First-principles data

According to TM, orthorhombic SiO<sub>2</sub> (silicon dioxide) [Cmc2<sub>1</sub>] (remark: doubtful: it includes the strain energy of another functional's geometry) has a formation energy of -2.83 eV per atom. When SiO2 (alpha quartz, P3121) is measured, the formation enthalpy is -910.7 kJ/mol (single crystal, 298.15 K).

According to PBEsol, orthorhombic Pt1 Si1 Ta1 [Pnma] has a formation energy of -0.77 eV per atom.

At the mBEEF level, monoclinic As1 Ba1 Hf1 O8 P1 [Cm] (remark: doubtful: it includes the strain energy of another functional's geometry) shows a formation energy of -2.88 eV per atom.

At the r²SCAN+D3(BJ) level, monoclinic Nb7 S12 [C2/m] shows a formation energy of -1.35 eV per atom.

At the LDA level, monoclinic ordered MoSe<sub>0.5</sub>Te<sub>1.5</sub> [P2/m] (remark: doubtful: it includes the strain energy of another functional's geometry) shows a formation energy of -0.34 eV per atom.

At the HSE06+D3(BJ) level, an atomically thin sheet of monoclinic Mo3 S2 Se4 [Cm] (1 layer) (remark: doubtful: it includes the strain energy of another functional's geometry) shows a formation energy of -0.70 eV per atom.

At the r2SCAN level, trigonal C2 S2 Sc3 Y1 [P3m1] shows a formation energy of -1.57 eV per atom.

At the HSE06+D3(BJ) level, an atomically thin sheet of monoclinic Mo2 S6 Ti1 [Cm] (1 layer) (remark: doubtful: it includes the strain energy of another functional's geometry) shows a formation energy of -0.99 eV per atom.

According to PBEsol, triclinic C6 Hf4 Nb1 W3 [P1] has a formation energy of -0.67 eV per atom.

According to LDA, monoclinic Se3 Sn1 [P2<sub>1</sub>/m] (remark: doubtful: it includes the strain energy of another functional's geometry) has a formation energy of -0.15 eV per atom.

At the PET-OMat-S+D3(BJ) (machine-learned potential) level, an atomically thin sheet of triclinic ordered SnS<sub>0.5</sub>Se<sub>1.5</sub> [P-1] (1 layer) shows a formation energy of -0.33 eV per atom.

According to PET-OMat-S (machine-learned potential), TlSe-type InGaTe2 [I4/mcm] has a formation energy of -0.31 eV per atom.

According to PBEsol, Ti2CrIr [Fm-3m] has a formation energy of -0.56 eV per atom.

At the PBEsol level, rhombohedral Ca1 Cl1 N1 Sr1 [R3m] shows a formation energy of -1.58 eV per atom.

At the MACE-MPA-0 (machine-learned potential) level, monoclinic Co2 Ni3 Pd3 [P2/m] shows a formation energy of 0.05 eV per atom.

According to MACE-MPA-0 (machine-learned potential), an atomically thin sheet of monoclinic Mo1 Se1 Te3 Ti1 [C2/m] (1 layer) (remark: doubtful: it includes the strain energy of another functional's geometry) has a formation energy of -0.55 eV per atom.

According to r²SCAN+D3(BJ)-ATM, an atomically thin sheet of monoclinic Ge1 In1 S3 [C2/m] (1 layer) has a formation energy of -0.52 eV per atom.

At the HSE06 level, hexagonal Co1 In1 Sc3 [P6<sub>3</sub>/mmc] (remark: doubtful: it includes the strain energy of another functional's geometry) shows a formation energy of -0.28 eV per atom.

According to r²SCAN+D3(BJ), tetragonal I2 O2 Sr2 Zn1 [I4/mmm] has a formation energy of -2.30 eV per atom.

At the optB88-vdW level, tetragonal Ag1 Au1 Zr2 [P4mm] (remark: doubtful: it includes the strain energy of another functional's geometry) shows a formation energy of -0.36 eV per atom.

At the r2SCAN level, monoclinic Cl2 F2 H1 Na5 [C2/m] shows a formation energy of -2.02 eV per atom.

According to OFR2, Ta4C2SeS3 [Pm] (remark: doubtful: it includes the strain energy of another functional's geometry) has a formation energy of -1.02 eV per atom.

At the HSE06 level, BeCd3S2Te2 [R3m] shows a formation energy of -0.64 eV per atom.

According to HSE06, tetragonal C7 Hf5 Zr2 [I4/mmm] has a formation energy of -1.04 eV per atom.